Within r2SCAN+rVV10, the band of the bend of OH bonded to two Hf (the 3rd highest in wavenumber of 5 such; 3 modes per cell) at the reacting site before the step O-H* + HfCl4 → O-HfCl3* + HCl on hydroxylated monoclinic HfO2(001), with 7.6 bridging OH per nm² (1.1 nm² cell) (remark: such values missed their lab check in r2SCAN+rVV10; less sure, as it couples to atoms that were held) is found to have a harmonic vibrational frequency of the band's lowest mode of 622 cm-1, a highest harmonic frequency in the band of 643 cm-1, a harmonic vibrational wavenumber for light polarised along the surface normal of 634 cm-1 and an IR frequency in the harmonic approximation, with the E-field along the surface of 629 cm-1. A tin-on-arsenic substitution (Sn_As) in GaAs (spin magnetic moments of 1 and 0 μB in charge states 0 and -1, respectively) was studied in DFT (r2SCAN) (remark: depends on the cell's size; such values missed their lab check), where its reorganisation energy λ for q = 0, starting at the q = -1 equilibrium geometry equals 0.06 eV, its SHR in charge state 0, from the geometry of charge state -1 equals 3.3, its effective phonon frequency ħΩ for charge state 0 in the 0/-1 configuration coordinate diagram equals 14 meV, its reorganisation energy λ for q = -1, starting at the q = 0 equilibrium geometry equals 0.08 eV, its SHR in charge state -1, from the geometry of charge state 0 equals 4.0 and its effective phonon frequency ħΩ for charge state -1 in the 0/-1 configuration coordinate diagram equals 19 meV. Within DFT (r2SCAN), an interstitial H atom in amorphous InGaSnZnO of composition In:Ga:Sn:Zn = 2:1:1:2 (145-atom cell, configuration 5) (remark: a learned potential made the glass; not checked against measurements) is found to have a ⟨E⟩ over all O sites minus E of the most stable configuration found, charge state +1 of 0.83 eV and a standard deviation of the O-site energies, all sites, +1 charge state of 0.42 eV. The reaction Si-N + HBr → Si-Br + H-N of one molecule with one Si-N bond in a-SiOCN containing 11 at.% H (Si₄₀O₄₀N₁₈C₁₀H₁₄ cell) (one representative reaction site, 1.74 Å bond, target Si linked to 3 O and 1 N, leaving-group N linked to 1 H and 2 Si at 107° and 139° to that bond) was studied in r2SCAN+rVV10 (remark: this method missed its lab check on reaction energies; the glass is a bond-switching model; the attacked bond doesn't fully break), where its E(product) − E(empty glass) − E(free molecule) equals 1.01 eV. Within RPBE + harmonic transition-state theory on rescaled rev-vdW-DF2 geometries and vibrations, outward diffusion of O at the Si/Ti-terminated C54-TiSi2(131) surface (axes a < b < c, the most weakly bound atom of an adsorbed layer of 9.5 O atoms/nm² (7 per cell), with the others left on the surface, from its most stable site up to 2.15 Å deep to that on the surface) (remark: not checked against measurements) is found to have a lg(k/s⁻¹) at 200 °C of 6.0, a lg(k/s⁻¹) at 300 °C of 7.2 and a lg(k/s⁻¹) at 400 °C of 8.1. An O atom (bonded to 3 In; 2.11 Å from the defect) at interstitial H (charge +1; as a hydroxyl; nearest metals Zn at 2.4 Å, In at 2.6 Å, In at 2.7 Å, In at 2.8 Å and In at 3.4 Å) in amorphous In-Ga-Zn oxide (In:Ga:Zn = 3:1:1) was studied in DFT (r2SCAN) (remark: such values missed their lab check; a learned potential made the glass), where its ¹⁷O quadrupole coupling constant (C_Q) equals 3.24 MHz and its quadrupolar asymmetry equals 0.69. the surface reaction Hf(NH₂)F₂_ads → Hf(NH₂)F_ads + F_ads on HfN(100), Hf/N termination was studied in harmonic transition-state theory on rev-vdW-DF2 (remark: this method missed its lab check on barriers), where its log10 of the forward rate constant in s⁻¹ at 200 °C equals 2.8, its log10 of the forward rate constant in s⁻¹ at 300 °C equals 4.5, its log10 of the forward rate constant in s⁻¹ at 400 °C equals 5.6 and its log10 of the backward rate constant in site⁻¹ s⁻¹ at 300 °C and unit coverages equals 5.8. Within harmonic transition-state theory on RPBE//rev-vdW-DF2, Al(CH₃)₃* → Al(CH₃)₂* + CH₃* on RuAl(100) with Al termination and a PF₃ precoverage of 1.9 per nm² (supercell area of 1.07 nm²) is found to have a log10 of the backward rate constant in site⁻¹ s⁻¹ at 300 °C and unit coverages of 7.9 and a log10 of the reactive sticking coefficient at 300 °C, neglecting site blocking by the layer of -6.5. The In PKA in InGaAs₂ (single 10.9 eV PKA trajectory in CuAu-ordered zinc blende, 144-atom cell, T = 0 K, struck atom bonded to 4 As, kick [-0.48 -0.73 1] at 14° from the nearest bond, line passing 0.6 Å from the As atom 2.5 Å ahead) was studied in r2SCAN molecular dynamics, where its E_pot(t = 841.11 fs) − E_pot(perfect crystal) equals 7.02 eV. an O-vacancy-bound H (one per vacancy) in a-In₂O₃ with 150 atoms per cell (avg. over sites) was studied in r2SCAN + transition-state theory (remark: a learned potential made the glass; not checked against measurements; only 5 of 12 sites gave a value; in r2SCAN it would probably ionise first at some sites), where its common logarithm of the jump frequency in s⁻¹, lowest-barrier step from H on a metal to a hydroxyl group, charge +1, 100 °C equals 1.0, its common logarithm of the jump frequency in s⁻¹, lowest-barrier step from H on a metal to a hydroxyl group, charge +1, 250 °C equals 4.5 and its common logarithm of the jump frequency in s⁻¹, lowest-barrier step from H on a metal to a hydroxyl group, charge +1, 400 °C equals 6.6. Within LC-ωPBE-D3(BJ)/SMD//B3LYP-D4, the hydrolytic cleavage of the Si-C bond in aqueous Si(OH)₃-CH₃ (a cluster representing a low-k OSG dielectric) (1 extra explicit H2O, pure water, direct path, no adduct) (remark: this method missed its lab check; the change with temperature is unreliable) is found to have a log10 of the Eyring rate constant per bond (s⁻¹) in pure water at 80 °C of -19.1 and a log10 of the Eyring rate constant per bond (s⁻¹) in pure water at 160 °C of -14.5. The band of the scissor of CH2 bonded to two C (one mode per cell) at the reacting site after the step N-H* + Ru(EtCp)(dmpd) → N-Ru(EtCp)* + Hdmpd (dmpd = 2,4-dimethylpentadienyl) on β-Si₃N₄(0001) functionalized with NH₂ at 6.0/nm² and NH at 6.0/nm² (1.5 nm² surface cell) was studied in r2SCAN+rVV10 (remark: not checked against measurements; the product may have lower forms), where its absolute IR intensity A per cell (E-field perpendicular to the surface) equals 0.3 km/mol. Within hybrid DFT (HSE06), an oxygen–fluorine defect pair (O_F–Fᵢ) in fluorite CaF₂ (ground-state configuration in each charge state) (remark: the supercell may bias an open shell's anisotropy; not checked against measurements) is found to have a hydrostatic strain-induced shift in formation energy for charge state q = -1 at ΔV/V = -1.5%, with EF at the valence band maximum of 88 meV, a hydrostatic strain-induced shift in formation energy for charge state q = -1 at ΔV/V = +1.5%, with EF at the valence band maximum of -86 meV, a change in defect formation energy at -2% biaxial strain in the (001) plane, most favorable orientation, charge state -1, Fermi level at the VBM of 99 meV, a change in defect formation energy at +2% biaxial strain in the (001) plane, most favorable orientation, charge state -1, Fermi level at the VBM of -296 meV, a change in defect formation energy at -1% strain under uniaxial stress along [110] for charge state -1, most favorable orientation, Fermi level at the VBM of 9 meV and a change in defect formation energy at +1% strain under uniaxial stress along [110] for charge state -1, most favorable orientation, Fermi level at the VBM of -42 meV. An iron-on-bismuth substitution (Fe_Bi) in paraguanajuatite (Bi₂Se₃) (using elemental reference phases for the atomic chemical potentials) was studied in r2SCAN+rVV10 with HSE06 band edges (remark: not checked against measurements), where its energy of defect formation with the Fermi level at the gap centre equals 0.74 eV and its favoured charge state with the Fermi energy at the middle of the band gap equals 0.00 e. An In atom (bonded to 7 O; 3.75 Å from the defect) at interstitial H (charge -1; as a hydroxyl; nearest metals Ga at 2.3 Å, In at 2.4 Å, In at 2.5 Å, In at 2.7 Å and In at 2.8 Å) in a-InGaO (In:Ga = 2:1) was studied in DFT (r2SCAN) (remark: not checked against measurements; a learned potential made the glass; it may ionize in a larger cell; metals trap two of the electrons, and in HSE06 such forms are almost never as stable as charge +1; without the cell's charged background, about 0.2 eV higher per unit of positive charge; with the core hole its sign may differ), where its ΔEB(In 1s, initial state) with respect to the pristine-film In average equals -0.05 eV and its In 1s binding energy shift in the initial-state approximation, relative to the same atom without the defect equals 0.10 eV. phosphorus substituted for silicon at the coincidence interface joining the silicon-terminated (111) faces of NiSi₂ and 3C-SiC (one impurity atom per 1.13 nm², near-coincidence match of 9:13 surface cells, in-plane rotation 13.9°, misfit accommodated by straining SiC 2.9% and 2.9%) was studied in DFT (PBEsol) (remark: not checked against measurements; an idealized interface, with no sites tried inside the SiC), where its lowest segregation energy, referenced to a substitutional site in bulk NiSi₂ (negative values favour segregation) equals -0.65 eV. gaseous SbCl2(NEt2) (name: dichloro(diethylamido)antimony) was studied in r2SCAN-D4//ωB97X-D3(BJ) (remark: not checked against measurements; the ion is at best metastable), where its IP_ad equals 7.70 eV. Within DFT (r2SCAN), a metal with a share of the trapped electrons at an O vacancy (charge 0) in amorphous In-Zn oxide (In:Zn = 5:1) (remark: such values missed their lab check, which had only other elements; a learned potential made the glass; most sites may ionize in a larger cell; some sites aren't minima in HSE06; some sites include a lasting rearrangement of the glass) is found to have a mean magnitude of the ¹¹⁵In quadrupolar coupling constant C_Q over 33 sites where that atom is In of 212 MHz, a ¹¹⁵In quadrupole coupling e²qQ/h (C_Q), smallest magnitude among 33 sites occupied by In of 79 MHz, a maximum magnitude of the ¹¹⁵In quadrupolar coupling constant C_Q over 33 In sites of 452 MHz, a SD (1σ) of abs(C_Q) for ¹¹⁵In over 33 In sites of 81 MHz, a mean abs(C_Q) of ¹¹⁵In bonded to 3 O (9 sites) of 248 MHz and a mean abs(C_Q) of ¹¹⁵In bonded to 4 O (17 sites) of 191 MHz. Within RPBE//rev-vdW-DF2, the SiH₄* → SiH₃* + H* step on PtSi(011) with Si termination, axes b < a < c, and 6.3 Cl per nm² preadsorbed (supercell area of 1.58 nm²) (remark: not checked against measurements; the surface itself rearranges) is found to have a ΔE_rxn (species adsorbed separately) of 0.35 eV. A neutral S atom on As's site in clean InAs(110) (1.57 nm² cell) was studied in RPBE//r2SCAN+rVV10 (remark: r2SCAN+rVV10 missed its lab check; may include the trapping of the dopant's carrier), where its energy change on moving the atom from the sixth layer to the top layer equals -0.32 eV, its segregation energy from the sixth atomic layer to the second atomic layer, negative if favourable equals -0.07 eV, its E_seg(6→3), negative = favourable equals 0.03 eV and its energy of the atom in the fourth layer relative to the sixth layer equals 0.00 eV. Within DFT (r2SCAN), a Ge DB backed by three Ge atoms near the Ge(001)/HfO₂ interface (0.7 Å into the Ge from interface 2, the lower (001) face of Ge against HfO2, total charge 0, reaction: among the atoms of Ge• + HCl, a step that breaks Ge-Ge, Hf-O and O-H and forms Ge-H and Hf-Cl) (remark: one path at one site in one model; a more direct path may be much lower; more than one step, with one saddle converged; r2SCAN's zero-point terms may not suit the hybrids; not checked against measurements) is found to have an energy of the transition state with respect to the neutral dangling bond plus free HCl of 0.47 eV. O transport along the coincidence interface of Ru(0001) with TiN(111), N-terminated (16:13 heterointerface supercell, azimuthal angle 13.9°, misfit strain of 0.3% and 0.3% accommodated in TiN) was studied in DFT (PBEsol) (remark: the same calculation in r2SCAN missed its lab check; an idealized interface; some host atoms leave their sites in the lowest form), where its relative stability of the O interstitial (energy above the lowest-energy O state there) equals 0.60 eV. Within DFT (PBEsol), polar orthorhombic (Pca21) HfO2 with Tm on 6.25% of the cation sites and compensating vacancies on 1.56% of the O sites (stress-free, one quasi-random Hf30Tm2O63 cell, uniform polarization reversal with oxygen crossing the cation planes, through Pbcm) (remark: the same calculation in r2SCAN+rVV10 missed its lab check; real films switch at far lower fields) is found to have an intrinsic coercive field from the maximum slope of the switching path, forward of 19.0 MV/cm and a backward-switching intrinsic Ec, from the steepest gradient of the energy–polarization path of 18.5 MV/cm. CH₃/Rh(100) (supercell area of 1.16 nm²) was studied in optB88-vdW//rev-vdW-DF2 (remark: the surface itself rearranges; at best metastable in rev-vdW-DF2; a forced packing, past saturation), where its integral adsorption energy per adsorbate at 13.8 nm⁻² (negative if bound) equals -1.02 eV.